First-principles data

compound & case & functional & remark & result \\
\hline
Zn at the Σ7 (321) symmetric tilt boundary with a [1̄11] tilt axis in fcc rhodium & 1.23 solute atoms/nm² & RPBE & the same calculation in r2SCAN missed its lab check & impurity segregation energy at its preferred segregation site, relative to its preferred site in bulk rhodium (negative if bound) -0.14 eV \\
Si diffusion along the coherent interface of Rh(111) with Ru(0001) & CSL-type match of 1:1 surface cells, in-plane rotation 0°, Ru strain -0.6% and -0.6% & r²SCAN & this method missed its lab check; an idealized interface & segregation energy referenced to the solute's lowest-energy site in bulk Rh (negative values favor segregation) 0.05 eV \\
diffusion of Mo along the Rh(111)–α-quartz SiO₂(0001) coincidence boundary, SiO₂ being O-terminated & commensurate 13:4 interface supercell, rotated 13.9°, SiO₂ strained -1.5%/-1.5% & PBEsol & the same calculation in r2SCAN missed its lab check; an idealized interface; metastable, as the host can rebuild around the defect; not relaxed in its magnetic state & segregation energy referenced to the solute's lowest-energy site in bulk Rh (negative values favor segregation) -1.08 eV \\
H diffusion along the coincidence interface of Rh(111) with N-terminated wurtzite AlN(000-1) & commensurate 4:3 interface supercell, rotated 30°, AlN strained -0.1%/-0.1% & r²SCAN & this method missed its lab check; an idealized interface & segregation energy referenced to the solute's lowest-energy site in bulk Rh (negative values favor segregation) -0.09 eV \\